| compound | system | functional | remark | quadrupole coupling C_Q of ⁶⁷Zn [MHz] |
|---|---|---|---|---|
| low-density a-InGaZnO4 (ρ = 4.75 g/cm³) | Zn atom (bonded to 4 O; 2.86 Å from the defect) at an O vacancy (charge +2; the missing O was bonded to 1 Ga and 2 Zn; nearest metals Ga at 2.5 Å, Zn at 2.8 Å, Zn at 2.9 Å, In at 3.0 Å and Ga at 3.7 Å) | LAK on r²SCAN geometries | such values missed their lab check; a learned potential made the glass | 27.5 |